Calculations on TaNiAu in C2/m, #12 with r²SCAN yield a real part of the dielectric function at 633 nm of 12 and an imaginary part of the dielectric constant at a wavelength of 633 nm of 24.
Calculations on Ni<sub>4</sub>PtGa<sub>3</sub> in Pmma, #51 with r²SCAN yield a real part of the dielectric function at 633 nm of -7.1 and an imaginary part of the dielectric constant at a wavelength of 633 nm of 17.
Calculations on Hf<sub>3</sub>ZrCo in Cmmm, #65 with r²SCAN yield a real part of the dielectric function at 633 nm of 0.32 and an imaginary part of the dielectric constant at a wavelength of 633 nm of 23.
Calculations on HfAu<sub>4</sub>Al<sub>2</sub> in R-3m, #166 with r²SCAN yield a real part of the dielectric function at 633 nm of -7.8 and an imaginary part of the dielectric constant at a wavelength of 633 nm of 11.
With r²SCAN, we obtain for Sc<sub>2</sub>MgRh<sub>4</sub>Ga in P4/mmm, #123 a real part of the dielectric function at 633 nm of -6.8 and an imaginary part of the dielectric constant at a wavelength of 633 nm of 16.
Calculations on CrB-type VB in Cmcm with r²SCAN yield a real part of the dielectric function at 633 nm of -0.02 and an imaginary part of the dielectric constant at a wavelength of 633 nm of 20.
Calculations on Y<sub>3</sub>Mg<sub>2</sub>Zr<sub>2</sub> in Cmmm, #65 with r²SCAN yield a real part of the dielectric function at 633 nm of -3.9 and an imaginary part of the dielectric constant at a wavelength of 633 nm of 19.
Calculations on AuLaCaSi3 in Fmmm, #69 with r²SCAN yield a real part of the dielectric function at 633 nm of 11 and an imaginary part of the dielectric constant at a wavelength of 633 nm of 15.
With r²SCAN, we obtain for Y<sub>2</sub>MgInC in P4/mmm, #123 a real part of the dielectric function at 633 nm of 3.5 and an imaginary part of the dielectric constant at a wavelength of 633 nm of 13.
Calculations on Mg<sub>5</sub>Pt<sub>6</sub>In in Immm, #71 with r²SCAN yield a real part of the dielectric function at 633 nm of -6.8 and an imaginary part of the dielectric constant at a wavelength of 633 nm of 16.
Calculations on Mg<sub>2</sub>PtCu in Pmmm, #47 with r²SCAN yield a real part of the dielectric function at 633 nm of -17 and an imaginary part of the dielectric constant at a wavelength of 633 nm of 13.
With r²SCAN, we obtain for HfV<sub>3</sub>C<sub>2</sub>As<sub>2</sub> in P3m1, #156 a real part of the dielectric function at 633 nm of -1.4 and an imaginary part of the dielectric constant at a wavelength of 633 nm of 19.
Calculations on Ti<sub>3</sub>PtAl<sub>2</sub>C in Fd-3m, #227 with r²SCAN yield a real part of the dielectric function at 633 nm of -0.46 and an imaginary part of the dielectric constant at a wavelength of 633 nm of 20.
Calculations on Sr<sub>2</sub>LaAl<sub>9</sub> in R-3m, #166 with r²SCAN yield a real part of the dielectric function at 633 nm of -11 and an imaginary part of the dielectric constant at a wavelength of 633 nm of 28.
Calculations on FeNi2Zn in Cmmm with r²SCAN yield a real part of the dielectric function at 633 nm of 0.06 and an imaginary part of the dielectric constant at a wavelength of 633 nm of 20.
With r²SCAN, we obtain for D023 Cu<sub>3</sub>Zn a real part of the dielectric function at 633 nm of -16 and an imaginary part of the dielectric constant at a wavelength of 633 nm of 3.1.
Calculations on Rh3PdB2 in C2/m with r²SCAN yield a real part of the dielectric function at 633 nm of -7.4 and an imaginary part of the dielectric constant at a wavelength of 633 nm of 19.
Calculations on BaLaPd<sub>2</sub>In<sub>4</sub> in Amm2, #38 with r²SCAN yield a real part of the dielectric function at 633 nm of 0.05 and an imaginary part of the dielectric constant at a wavelength of 633 nm of 22.
Calculations on Sn<sub>4</sub>PTe<sub>2</sub>Se in P2/m, #10 with r2SCAN+rVV10 yield a real part of the dielectric function at 633 nm of -14 and an imaginary part of the dielectric constant at a wavelength of 633 nm of 53.
Calculations on LaCo3Cu2 in P6/mmm with r²SCAN yield a real part of the dielectric function at 633 nm of 4.4 and an imaginary part of the dielectric constant at a wavelength of 633 nm of 29.
Calculations on CaZrNi<sub>2</sub> in P4/mmm, #123 with r²SCAN yield a real part of the dielectric function at 633 nm of -2.0 and an imaginary part of the dielectric constant at a wavelength of 633 nm of 16.
Calculations on Ba<sub>2</sub>Sb<sub>2</sub>As in Immm, #71 with r2SCAN+rVV10 yield a real part of the dielectric function at 633 nm of 1.9 and an imaginary part of the dielectric constant at a wavelength of 633 nm of 14.
Calculations on Hf<sub>3</sub>Zr<sub>2</sub>Sn in Cmmm, #65 with r²SCAN yield a real part of the dielectric function at 633 nm of -0.88 and an imaginary part of the dielectric constant at a wavelength of 633 nm of 17.
Calculations on TiMo<sub>5</sub>Si<sub>2</sub> in P-4m2, #115 with r²SCAN yield a real part of the dielectric function at 633 nm of 9.3 and an imaginary part of the dielectric constant at a wavelength of 633 nm of 35.
With r²SCAN, we obtain for Mg<sub>4</sub>PtAu<sub>2</sub> in R-3m, #166 a real part of the dielectric function at 633 nm of -12 and an imaginary part of the dielectric constant at a wavelength of 633 nm of 20.
Calculations on HfFe<sub>4</sub>Ir in F-43m, #216 with r²SCAN yield a real part of the dielectric function at 633 nm of -5.2 and an imaginary part of the dielectric constant at a wavelength of 633 nm of 30.
With r²SCAN, we obtain for Ti<sub>2</sub>VIr in P4<sub>2</sub>/mmc, #131 a real part of the dielectric function at 633 nm of -7.3 and an imaginary part of the dielectric constant at a wavelength of 633 nm of 33.
With r²SCAN, we obtain for Au<sub>3</sub>GeSb in C2/m, #12 a real part of the dielectric function at 633 nm of -9.9 and an imaginary part of the dielectric constant at a wavelength of 633 nm of 29.
With r²SCAN, we obtain for ZrZnGaAl in Pmmm, #47 a real part of the dielectric function at 633 nm of 12 and an imaginary part of the dielectric constant at a wavelength of 633 nm of 19.
Calculations on Ca<sub>2</sub>Cu<sub>4</sub>GaSi<sub>3</sub> in P-4m2, #115 with r²SCAN yield a real part of the dielectric function at 633 nm of -5.2 and an imaginary part of the dielectric constant at a wavelength of 633 nm of 12.
Calculations on BaMg<sub>4</sub>Ag<sub>2</sub> in R-3m, #166 with r²SCAN yield a real part of the dielectric function at 633 nm of -16 and an imaginary part of the dielectric constant at a wavelength of 633 nm of 21.
Calculations on TiVP in Pnma, #62 with r²SCAN yield a real part of the dielectric function at 633 nm of 0.61 and an imaginary part of the dielectric constant at a wavelength of 633 nm of 25.